- Hf2TaGe2 (P4/mbm): PET-OMat-S (machine-learned potential) wavenumber of the lowest-lying optical phonon at the Brillouin zone centre (negative if imaginary) 75.66 cm⁻¹
- ZrCs2I3Cl3 (Fmm2): TASK calculated min. direct gap 2.874 eV
- Al2MnGeO6 (R3): DFT-HSE06 calculated E_gap 4.01 eV
- CdPb5Se3Te3 (P3m1): MACE-MPA-0 (machine-learned potential) wavenumber of the lowest-lying optical phonon at the Brillouin zone centre (negative if imaginary) 23.70 cm⁻¹
- In2AuCuPd6 (P-1), (001) plane strained biaxially by -1.6%: PET-OMat-S (machine-learned potential) strain energy Es 6.513 meV atom⁻¹, average in-plane stress (σxx + σyy)/2 (tensile > 0) -4.183 GPa
- VTe (Cmcm), uniaxial strain ε = -1.2% along [100]: SevenNet-0 (machine-learned potential) (remark: doubtful: it relaxed to a cell whose proportions differ from the given one's by over 8%) strain energy Es 0.592 meV atom⁻¹, uniaxial stress (tension positive) -0.690 GPa
- NbHfF6 (Fm-3m): DFT (LDA) (remark: doubtful: it includes the strain energy of another functional's geometry) E_f -3.13 eV/atom
- RuY (Pm-3m): DFT-PBEsol V/N 18.9 Å³/atom
- BaCaZn4As4 (Cmmm): DFT-PBEsol near-Fermi-level density of states (DOS, window half-width ≈ 0.2 eV) 0.034 states/eV per atom
- ZnCd6S2Se5 (R3m): DFT-r2SCAN E_f -0.76 eV/atom
- Zn3STe2 (C222), P2-type ordering: Stillinger-Weber (force field) (remark: doubtful: it relaxed to a cell whose proportions differ from the given one's by over 8%) energy difference ΔE with respect to the C222 ordered configuration -0.001 meV atom⁻¹
- C28H16N2 (C2/c), +2.4% shear deformation between [010] and [001]: r2SCAN+D3(BJ)-ATM (remark: doubtful) harmonic mean of the directional hole effective masses 5.168 m_0
- Sc2MnAgC (P4/mmm), +0.75% shear strain between [001] and [110]: DFT-PBEsol near-Fermi-level density of states (DOS, window half-width ≈ 0.4 eV) 0.731 states/eV per atom, largest single-site spin moment (m_max) 2.216 μ_B, strain energy Es 0.164 meV atom⁻¹, stress in shear 0.446 GPa
- Sn2NiPd3Sb6 (R-3): BEEF-vdW E_f -0.23 eV/atom
- Al3N2As (Cmc21), +1.5% biaxial strain in the (001) plane: DFT (LDA) calculated min. direct gap 1.988 eV
- C4H6O2 (Fdd2): PBEsol+D3(BJ) harmonic mean of the directional hole effective masses 3.774 m_0